Crystal & Symmetry & Theory & Result \\
\hline
Cs$_{2}$LiNiF$_{6}$ & C2/m, no. 12 & r2SCAN+U & shortest Ni–F bond length 1.79 Å; shortest Li–F bond length 1.99 Å; shortest Cs–F bond length 3.09 Å \\
V$_{4}$Rh$_{4}$Pd$_{5}$ & I4/m, no. 87 & r²SCAN & V local moment 0.95 μB; Rh local moment -0.21 μB \\